Computed values

We ran r2SCAN on Y2O2Te [I4/mmm] (+2% biaxial strain in the (110) plane) (remark: without LO-TO splitting) and found that its maximum zone-center phonon frequency (no LO-TO splitting) is 522 cm^-1. When HgIn<sub>4</sub>P<sub>4</sub>S [R3m, rhombohedral] is calculated with PBEsol, the formation energy is -0.2 eV per atom. We ran GAM on iron mononitride (FeN) [I4/mmm, tetragonal] and found that its magnetic moment is 0.0 Bohr magnetons per atom. When Ag<sub>2</sub>AsCa<sub>3</sub>P<sub>3</sub> [Cm, monoclinic] is calculated with BEEF-vdW, the formation energy is -0.7 eV per atom. We ran r2SCAN+D3(BJ) on arsenic monoselenide (AsSe) [F-43m, cubic] (at 4.5 GPa) and found that its calculated band-gap energy is 0.0 eV. Measurements on AsSe (amorphous) at ambient pressure find an optical gap of 2.0 eV (approximate). We ran PBEsol on Mo<sub>5</sub>W<sub>3</sub> [Imm2, orthorhombic] (on the lattice of Nb3Mo5) and found that its electronic DOS in a window of about ±0.2 eV centered on the Fermi energy is 0.560 states/eV per atom. When C6H4BrN3 [Fdd2] is calculated with DD-r2SCANH+SOC, the calculated lowest direct bandgap is 4.916 eV. We ran r2SCAN on Ti4O5 [I4/m] (+2% biaxial strain in the (001) plane, other dimensions held) (remark: doubtful) and found that its elastic strain energy is 12.55 meV/atom. When Mo<sub>2</sub>S<sub>7</sub>Ta<sub>2</sub>Te [P3m1, trigonal] (+0.5% uniaxial strain along [1-100]) is calculated with HSE06+D3(BJ), the calculated band-gap energy is 0.0 eV. When Cd<sub>3</sub>HgTe<sub>4</sub> [Pm-3m, cubic] is calculated with rMS-RPBEl, the formation energy is -0.2 eV per atom. We ran r2SCAN on Ge<sub>6</sub>Mn<sub>6</sub>Zr [P6/mmm, hexagonal] (spins 120° order) and found that its magnetic moment is 0.0 Bohr magnetons per atom. When Mo<sub>4</sub>Ni<sub>3</sub>Ru<sub>3</sub> [P3m1, trigonal] is calculated with MACE-MPA-0 (machine-learned potential) (remark: without LO-TO splitting), the maximum zone-center phonon frequency (no LO-TO splitting) is 216 cm^-1. When NbNiRu<sub>2</sub> [P4/mmm, tetragonal] (-3.6% biaxial strain in the (100) plane) is calculated with SCAN, the electronic DOS in a window of about ±0.2 eV centered on the Fermi energy is 0.790 states/eV per atom and the average v<sub>F</sub> is 4.393 10⁵ m/s. We ran rigid-ion Morse (force field) on MnAl2TiO6 [R3] (+1% biaxial strain in the (0001) plane) (remark: not the ground state) and found that its elastic strain energy is 2.683 meV/atom and its mean in-plane stress σ<sub>∥</sub> (positive = tensile) is 4.374 GPa. We ran PET-OMat-S (machine-learned potential) on ZrSi2 [P6222] and found that its single-crystal elastic constant C44 is 63.18 GPa, its VRH Poisson's ratio is 0.236, its polycrystalline longitudinal elastic wave velocity v<sub>l</sub> is 6.770 km s⁻¹, its polycrystalline transverse sound velocity is 3.977 km s⁻¹ and its elastic Debye temperature θ<sub>D</sub> is 512.7 K. In the lab, ZrSi2 (Cmcm) shows a Poisson's ratio of 0.22 and a Debye temperature of 678 K. We ran PET-OMAD-S (machine-learned potential) on Cu<sub>4</sub>MgZr [F-43m, cubic] (remark: without LO-TO splitting) and found that its maximum zone-center phonon frequency (no LO-TO splitting) is 304 cm^-1. We ran HSE06 on MgPb<sub>4</sub>SSe<sub>4</sub> [I4/m, tetragonal] (+1% biaxial strain in the (001) plane) and found that its volume is 28 Å^3/atom. We ran r2SCAN on Cd<sub>2</sub>HgSe<sub>5</sub>Zn<sub>2</sub> [R3m, rhombohedral] and found that its volume is 26 Å^3/atom. We ran PET-MAD-S 1.6 (machine-learned potential) on Br<sub>4</sub>Cs<sub>2</sub>H<sub>2</sub>S [I4/mmm, tetragonal] (remark: without LO-TO splitting) and found that its maximum zone-center phonon frequency (no LO-TO splitting) is 1550 cm^-1. We ran PBEsol on GeSi<sub>5</sub>V<sub>3</sub> [I4mm, tetragonal] and found that its volume is 13 Å^3/atom. We ran PBEsol on Co<sub>2</sub>NiPt [Pmma, orthorhombic] (at 4 GPa) and found that its electronic DOS in a window of about ±0.2 eV centered on the Fermi energy is 1.091 states/eV per atom, its spin polarization near the Fermi level is -49.04 % and its maximum site-projected spin moment is 1.702 μB. When Hg<sub>2</sub>Mg<sub>3</sub>SeTe<sub>4</sub> [R3m, rhombohedral] is calculated with SevenNet-0 (machine-learned potential), the single-crystal elastic constant C44 is 10.39 GPa, the VRH Poisson's ratio is 0.357, the polycrystalline longitudinal elastic wave velocity v<sub>l</sub> is 3.149 km s⁻¹, the polycrystalline transverse sound velocity is 1.484 km s⁻¹ and the elastic Debye temperature θ<sub>D</sub> is 153.6 K. When Al<sub>2</sub>NiPt [Fm-3m, cubic] is calculated with HSE03, the volume is 13 Å^3/atom. We ran vdW-DF2 on AsCu<sub>3</sub>S<sub>3</sub>Se [Aem2, orthorhombic] (remark: doubtful: it includes the strain energy of another functional's geometry) and found that its energy per atom referenced to the Cm atomic arrangement is 0.500 meV/atom.